compound, method, remark, Mo-N distance in the transition state (breaking bond) [Å], magnitude of the transition state's imaginary frequency (rigid slab) [cm-1], net Bader charge on the adsorbate in the transition state [e], zero-point correction to the forward barrier [eV]
bond scission in Mo(NH3)Br3* to give MoBr3* and NH3* on a β-Mo2N(001) slab terminated by Mo and N atoms, rev-vdW-DF2, "the barrier may be far too high, as the path may not begin at the reactant's lowest pose; a reactant or product has no intact minimum; further bonds break past the saddle", 2.54, 161, -0.76, -0.04